DFT results

compound	space group	method	result
C21N	P-1	DFT (r2SCAN)	density 2.20 g/cm³; energy above competing phases 43 meV/atom; cohesive energy 7.44 eV/atom
Cu2MgSiTe4	I-4	r2SCAN+rVV10	density 5.22 g/cm³; energy above competing phases 39 meV/atom; cohesive energy 3.42 eV/atom
HoCdMnScO₆	F4̄3m	r2SCAN+U	density 6.93 g/cm³; energy above competing phases 287 meV/atom
MgScAlHfO₆	R3	DFT (r2SCAN)	density 5.79 g/cm³; energy above competing phases 69 meV/atom; cohesive energy 6.75 eV/atom
orthorhombic CaPbO₃	-	DFT (r2SCAN)	density 7.16 g/cm³; energy above competing phases 18 meV/atom; cohesive energy 4.61 eV/atom
CuNiO₂	C2/m	r2SCAN+U	density 6.65 g/cm³
CuZnVO₄	R3	r2SCAN+U+rVV10	density 4.31 g/cm³; energy above competing phases 22 meV/atom
GaSnF₇	P1̄	r2SCAN+U+rVV10	density 5.12 g/cm³
TlYbZnCl₇	P1̄	DFT (r2SCAN)	density 4.23 g/cm³; energy above competing phases 35 meV/atom; cohesive energy 3.08 eV/atom; states at Fermi level 0.42 per eV per atom
ZnIn₂SnO₆	R3	r2SCAN+rVV10	density 7.09 g/cm³; energy above competing phases 34 meV/atom; cohesive energy 4.59 eV/atom
CuAuCdO	P4/nmm	DFT (r2SCAN)	density 11.62 g/cm³; energy above competing phases 20 meV/atom; cohesive energy 3.44 eV/atom; states at Fermi level 0.15 per eV per atom
Li₂Hf₂RhPtAlSn	R3m	DFT (r2SCAN)	density 10.58 g/cm³; energy above competing phases -6 meV/atom; cohesive energy 5.09 eV/atom